Simulation summary

Calculations on GaAs:Ca (F-43m, [Ca] = 1.4×10²¹ cm⁻³, 6.25% of the Ga sublattice) (periodic charge-neutral doping, pristine r2SCAN lattice constants, SOC not included) with HSE06 on r2SCAN geometries (remark: not checked against measurements) yield a Fermi level below the valence band edge (undoped host with as many holes in jellium) of 0.358 eV.
With HSE06 ΔSCF on r2SCAN+rVV10 geometries, we obtain for a Ru atom (bonded to 10 C) of intact adsorbed Ru(EtCp)2 on monoclinic HfO2 with a fluorinated (001) face carrying bridging fluorine at an areal density of 7.6 nm⁻² (coverage 0.95 × 10¹⁴ cm⁻²) (remark: not checked against measurements; one of several forms of this termination; the surface is metastable, as it has a lower form; less sure for a transition metal in a compound) a core-level Ru 3d5/2 binding-energy shift (relative to Ru bonded to 10 C in gaseous Ru(EtCp)2) of 0.07 eV.
Calculations on the Al primary knock-on atom (PKA) in cubic AlAs (F-43m) (PKA bonded to 4 As, 144-atom supercell, 0 K, recoil along [0.27 -0.77 1], 48° from the direction to a bonded neighbor, impact parameter 1.0 Å relative to the Al atom 3.9 Å ahead) with r2SCAN molecular dynamics yield a farthest excursion of the struck atom (after a recoil of 6.91 eV) of 2.75 Å, a farthest excursion of the struck atom (after a recoil of 8.29 eV) of 3.15 Å, a farthest excursion of the struck atom (after a recoil of 9.95 eV) of 3.92 Å, a farthest excursion of the struck atom (after a recoil of 10.9 eV) of 5.08 Å and a farthest excursion of the struck atom (after a recoil of 11.9 eV) of 5.25 Å.
Calculations on a Te-vacancy complex (Te_Si–Vac_Si) in diamond cubic Si (most stable configuration of each charge state) with DFT-r2SCAN yield a lowest principal value of the elastic dipole (positive if it expands the crystal) (charge +1, Fermi level at the valence band top) of -12.7 eV, a middle principal value of the elastic dipole (positive if it expands the crystal) (charge +1, Fermi level at the valence band top) of 1.7 eV and a highest principal value of the elastic dipole (positive if it expands the crystal) (charge +1, Fermi level at the valence band top) of 5.7 eV.
With DD-PBE0 on HSE06 geometries, we obtain for a C–Si defect pair (C_O–Si_Hf) in ordered Hf0.5Zr0.5O2 (Pc) (polar orthorhombic phase, Hf and Zr in alternate (001) planes, charge +1, spin 1/2, on the O site with 2 Hf and 1 Zr at a mean 2.11 Å, about C1 symmetry, nucleus: Si with 3 O at 1.65 to 1.70 Å and 1 C at 1.85 Å, part of the defect, 1.85 Å from the atom with the most spin) (remark: the isotropic part lacks core polarization) an isotropic ²⁹Si hyperfine coupling a of 43.5 MHz and an axial ²⁹Si hyperfine coupling b (A∥ = a + 2b) of -2.99 MHz.
With harmonic transition-state theory on RPBE//rev-vdW-DF2, we obtain for the reaction Ru(cymene)(chd)* → Ru(cymene)* + chd* on Ru(10-15) precovered with 5.9 O per nm² (1.69 nm² cell, chd: 1,3-cyclohexadiene, cymene: p-cymene) (remark: the barrier may be far too high, as the path may not begin at the reactant's lowest pose; the layer rearranges into a higher form than its reference, and a lower one may exist; the search may have missed a lower arrangement of the layer; may be too fast, as any rise to the separated fragments isn't counted) a log10 of the reaction probability per collision from the gas (300 °C, if the layer doesn't block it) of -15.0.
With r2SCAN on r2SCAN+rVV10 geometries, we obtain for the reaction Si-O + H2O → Si-OH + H-O of one molecule with one Si-O bond in TiSi2O6 in the amorphous state (at one 1.66 Å bond of the attacked SiO4 unit, selected for low transition-state energy, the leaving O bridging 1 Si and 1 Ti at an angle of 142°) (remark: barely checked against measurements; a learned potential made the glass; other bonds change too; probably about 0.2 eV too low, to judge by coupled cluster on molecules; the search is unsure in glasses with a metal; counted from a lower form of the glass) a transition-state energy (relative to the free gas and the empty glass) of 0.17 eV.
With LAK on r2SCAN+rVV10 geometries, we obtain for 2H-MoS2 (P63/mmc) with As on 1.56% of the S sites (5.8×10²⁰ cm⁻³) (bulk layered crystal, periodic array of neutral dopants, at the undoped r2SCAN+rVV10 lattice, no spin-orbit coupling) (remark: not checked against measurements) a shift of the valence band edge on doping (aligned at the host's cores) of 0.061 eV, a spectral weight kept by the valence band edge of 97 %, a share of the valence band edge on As of 1.5 %, a shift of the conduction band edge on doping (aligned at the host's cores) of 0.015 eV, a spectral weight kept by the conduction band edge of 98 % and a share of the conduction band edge on As of 0.2 %.
Calculations on the aqueous conversion of [VO(C3H3O4)(C3H4O4)(OH)]⁺ (distorted octahedral, singlet, ligand bound by 4 carboxyl O, protonated at carboxyl O ×3) to [VO(C3H3O4)(C3H4O4)(OH)(H2O)2]⁺ (octahedral, singlet, ligand bound by 2 carboxyl O, protonated at carboxyl O ×3) (balanced by liquid water; ligand, in any protonation state: malonate) with r2SCAN-D4/SMD//B3LYP-D4 with no outer waters (remark: not checked against measurements) yield a standard Gibbs energy change at 25 °C of 7.5 kJ/mol.
Calculations on an As–Fe defect pair (As_N–Fe_Ga) in wurtzite GaN (P63mc) (charge 0, spin 5/2, about C3v symmetry, nucleus: Ga with 4 N at 1.94 to 1.97 Å, 4.71 Å from the atom with the most spin) with DD-PBE0 on HSE06 geometries yield a quadrupole coupling eQVzz/h of ⁶⁹Ga of 5.68 MHz and a net spin on the atom (in its Voronoi cell) of 0.004 electrons.
Calculations on the removal of one surface atom as GeO(g) on 1.6 O per nm² adsorbed on fully H-capped Ge(111) (one H on every topmost Ge) (simulation cell with a 1.25 nm² cross-section parallel to the surface) with rev-vdW-DF2//r2SCAN+rVV10 (remark: not checked against measurements; an upper bound) yield a removal energy (at the easiest site found, with any ligands taken from the surface) of 3.33 eV.
With RPBE on r2SCAN geometries, we obtain for interstitial Ag in amorphous Ru72B28 (relaxed from the largest voids, site-averaged) (remark: the same calculation in r2SCAN missed its lab check; a learned potential made the glass; single hops understate the barrier to diffusion) a barrier of the easiest single hop of 2.00 eV.
With HSE06 on r2SCAN geometries, we obtain for an O atom (bonded to 2 In and 2 Ga; 3.84 Å from the defect) at interstitial H (charge -1; as H on metal; nearest metals Ga at 1.7 Å, Ga at 2.0 Å, In at 3.1 Å, In at 3.1 Å and In at 3.3 Å) in amorphous In-Ga oxide (In:Ga = 1:1) (remark: such values missed their lab check; a learned potential made the glass; usually not the lowest form at this charge) a quadrupole coupling C_Q of ¹⁷O of 3.07 MHz.
With r2SCAN molecular dynamics, we obtain for a recoiling Ga atom in InGaAs2 (CuAu-ordered zinc blende structure, bonded to 4 As, 144-atom cell at 0 K, kicked about 3° off [100], 51° from pointing at a bonded neighbour, on a line that passes 1.9 Å from the As atom 4.5 Å ahead) (remark: not checked against measurements; from the kinematics of one head-on collision with a free atom) a minimum Xe ion energy to give the threshold recoil (for any lasting damage) of 18.1 eV and a minimum electron energy to give the threshold recoil (for any lasting damage) of 380 keV.
With r2SCAN+rVV10, we obtain for the reaction NH3 → NH2* + H* (dissociative adsorption) on clean Ta(110) (cell cross-section 1.23 nm² parallel to the surface) a H-N distance at the transition state (a bond that the reaction breaks) of 1.28 Å and a lower bound on the transition state's imaginary frequency of 1206 cm-1.
With r2SCAN+rVV10, we obtain for a surface O atom (bonded to 2 Ir, and to C of the adsorbate; 0.4 Å above the adsorbate-free surface's top heavy atom) beside intact adsorbed CpH on p(2×2)-O/Ir(111) (0.25 ML, fcc hollow) (coverage 0.98 × 10¹⁴ cm⁻²) (remark: a bond of the surface opens) a shortest bond length O-Ir of 2.09 Å, a longest bond length O-Ir of 2.21 Å and a bond length O-C (to the adsorbate) of 1.43 Å.
Calculations on the band of the bend of OH bonded to Hf and Si (the higher in wavenumber of 2 such; one mode per cell) at the reacting site after the step Ta-O-H* + HfCl4 → Ta-O-HfCl3* + HCl (earlier: TaCl5 binds at O-H and loses Cl as HCl, then H2O replaces the grafted group's Cl with OH, releasing HCl (four times)) on α-cristobalite SiO2(101) with 4.9 single silanols per nm² (1.6 nm² cell) with DFT-PBEsol (remark: not checked against measurements; the product may have lower forms; rough, from few k-points) yield an infrared intensity (per cell, summed over both in-plane directions) of 30 km/mol.
Calculations on a N–N defect pair (N_O–N_O) in monoclinic InGaZnO4 (P2/m) (Ga and Zn ordered in rows, charge -1, spin 1/2, on the O site with 2 Ga and 2 Zn at a mean 2.03 Å and the O site with 2 Ga and 2 Zn at a mean 2.03 Å, about C1 symmetry, nucleus: Ga with 4 O at 1.87 to 2.19 Å and 1 N at 1.91 Å, 1.91 Å from the atom with the most spin) with r2SCAN on HSE06 geometries (remark: the isotropic part lacks core polarization; in a test radical the isotropic part was over 25% off the all-electron value) yield an isotropic ⁶⁹Ga hyperfine coupling a of -130 MHz and an axial ⁶⁹Ga hyperfine coupling b (A∥ = a + 2b) of 1.81 MHz.
With DFT-r2SCAN, we obtain for an O atom (bonded to 2 In and 1 Ga; 3.38 Å from the defect) at interstitial H (charge -1; as H on metal; nearest metals In at 1.8 Å, In at 2.2 Å, Ga at 3.0 Å, Zn at 3.6 Å and In at 3.7 Å) in a-In–Ga–Zn–O with cation ratio In:Ga:Zn = 3:2:1 (remark: such values missed their lab check; a learned potential made the glass; usually not the lowest form at this charge; includes a lasting rearrangement of the glass) a quadrupole coupling C_Q of ¹⁷O of 5.23 MHz and a field-gradient asymmetry η of 0.88.
Calculations on a surface N atom (bonded to 2 H and Si, and to Ni of the adsorbate; donating an H bond to N; level with the adsorbate-free surface's top heavy atom) beside the adsorbed product of the step Ni(CO)4 → Ni(CO)3* + CO on (0001) face of beta-Si3N4 bearing 6.0 NH2 and 6.0 NH species per square nanometre (coverage 0.67 × 10¹⁴ cm⁻²) with r2SCAN ΔSCF on r2SCAN+rVV10 geometries (remark: its lab check passed, but had no case like this; the product may have lower forms) yield a core-level N 1s binding energy (from the vacuum level of the adsorbate-free surface, calibrated to one measured line) of 402.45 eV, a core-level N 1s binding-energy shift (relative to the substrate's own line) of 2.03 eV, an initial-state part of the N 1s shift (relative to the substrate's own line) of 1.50 eV and a final-state (screening) part of the N 1s shift (relative to the substrate's own line) of 0.53 eV.
With DFT-r2SCAN, we obtain for a Ga atom (bonded to 4 O; 2.28 Å from the defect) at an O vacancy holding one H (charge -1; as H on metal; the missing O was bonded to 3 Ga; nearest metals Ga at 1.5 Å, Ga at 1.5 Å, Ga at 1.8 Å, Ga at 3.3 Å and Ga at 3.5 Å) in gallium zinc oxide (amorphous, 5 Ga per 1 Zn) (remark: not checked against measurements; a learned potential made the glass; metals trap two of the electrons; without the cell's charged background, about 0.2 eV higher per unit of positive charge; with the core hole its sign may differ) an initial-state Ga 1s binding-energy shift (relative to its element's mean in the defect-free film) of 0.33 eV and an initial-state Ga 1s binding-energy shift (relative to the same atom without the defect) of -0.06 eV.
With DFT-HSE06, we obtain for interstitial H near the interface of SiO2 on Ge(001) (0.4 Å into the amorphous SiO2 from interface 2, bonded to 1 O at charge +1, bonded to 1 O at charge -1) (remark: one site in one model; includes a wider rearrangement of the stack; its rebonding leaves an atom further out short of a bond; the H stays a proton, with its electrons on the stack's own atoms; its depth differs with its charge; this method missed its lab check) an effective correlation energy U (charge 0) of -0.87 eV.
With transition-state theory with Eckart tunneling on PW6B95-D3(BJ)//ωB97X-D3(BJ), we obtain for the gas-phase abstraction Pt(acac)2 + CH3 → Pt(CH3C(O)CHC(CH2)O)(acac) + CH4 (acac: acetylacetonate) (remark: not checked against measurements) a log10 of the rate constant in cm³ molecule⁻¹ s⁻¹ (100 °C, high-pressure limit) of -16.0, a log10 of the rate constant in cm³ molecule⁻¹ s⁻¹ (200 °C, high-pressure limit) of -15.4, a log10 of the rate constant in cm³ molecule⁻¹ s⁻¹ (300 °C, high-pressure limit) of -14.9 and a log10 of the rate constant in cm³ molecule⁻¹ s⁻¹ (400 °C, high-pressure limit) of -14.5.
Calculations on a single water molecule incorporated molecularly or as two hydroxyl groups in amorphous indium gallium zinc oxide (In:Ga:Zn = 1:1:4) (at a site beside a void where it rests at charge 0 as two hydroxyls, with O bonded to Zn at 2.06 Å, Zn at 2.14 Å, In at 2.20 Å, and O bonded to Zn at 2.06 Å, In at 2.20 Å) with HISS (remark: a learned potential made the glass; not checked against measurements, and a related check on crystals missed; one site in one model; includes a lasting rearrangement of the glass) yield an energy as two hydroxyls less that as the whole molecule of -1.60 eV.
With ωB97M-V/C-PCM//B3LYP-D4, we obtain for aqueous-phase oxidative attack of H2O2 on the Ge–Ge bond of a Ge(GeH3)(OH)F-GeH3 cluster representing germanium (explicit solvation by 3 extra waters, 1 molar etchant, oxidation in more than one elementary step) (remark: this method missed its lab check; ωB97M-V's barriers for Ge and SiGe are far above those from measured etch rates) a Gibbs energy barrier at 25 °C (largest rise from the reactants or any minimum reached first) of 112.2 kJ/mol and a log10 of the Eyring rate per bond in s⁻¹ (25 °C, 1 mol/L of etchant) of -6.9.
With rev-vdW-DF2, we obtain for Ni(CH2CHCH2)2 on Ni/Si-terminated NiSi(111) in the presence of preadsorbed silicon (2.6 × 10¹⁴ atoms/cm²) (1.16 nm² of surface per periodic cell) a net Bader charge on the adsorbate of -0.76 e, a work function change on adsorption of -0.67 eV and a highest harmonic wavenumber of the adsorbate of 3123 cm-1.
With HSE06 on r2SCAN+rVV10 geometries, we obtain for wurtzite Zn0.67Mg0.33O with Ti on 4.17% of the cation sites and compensating vacancies on 4.17% of the cation sites (stress-free, one quasi-random Zn28Mg16Ti2O48 cell) (remark: this method missed its lab check) a calculated band gap (counting any defect levels) of 3.4 eV.
Calculations on decohesion between adjacent (111) planes in cubic BAs (F-43m) (interlayer spacing 2.07 Å at the cut, B termination on one face and As on the other) with DFT-r2SCAN (remark: may depend on the slab's thickness) yield a rigid separation energy (rigidly separated, far apart) of 4.452 J/m².
Calculations on the second transition state in the aqueous oxidation of the Si-H bond of SiH(OH)2-H by peracetic acid (3 further explicit waters, etchant at 1 mol/L, multistep oxidation; at this point: 2 H transfers) with B3LYP-D4/C-PCM yield a Si-H distance (bond to the leaving group) of 1.485 Å and a magnitude of the imaginary frequency of 516 cm-1.
With rev-vdW-DF2, we obtain for NO adsorbed on Mo(110) precovered with 4.5 N(CH3)2 per nm² (1.12 nm² cell) (remark: the layer rearranges into a higher form than its reference, and a lower one may exist) a net Bader charge on the adsorbate of -1.41 e, a work function change on adsorption of 0.11 eV and a highest harmonic wavenumber of the adsorbate of 818 cm-1.
With r2SCAN+rVV10, we obtain for the reaction Nb-O + NH3 → Nb-NH2 + H-O of one molecule with one Nb-O bond in Nb2O5 in the amorphous state (representative scissile bond of 2.05 Å, attacked Nb center 7-fold coordinated by O, departing O 2-fold by Nb with a bond angle of 110°) (remark: this method missed its lab check on reaction energies; a learned potential made the glass; other bonds change too; the search is unsure in glasses with a metal; the attacked bond doesn't fully break) a reaction energy (from the free gas and the empty glass, negative if favourable) of 0.17 eV.
Calculations on an ordered monolayer of the carboxylic acid C12H24O3 (R-COOH → RCOO* + H*, R = 11-hydroxyundecyl, H* on a surface anion) on bare wurtzite ZnO(10-10) (3.98 molecules per nm², 2 per cell) with rev-vdW-DF2 (remark: this kind of calculation missed its lab check; such changes were mostly too negative) yield a change in work function on coating (the step in the vacuum level, with no band bending) of -1.26 eV.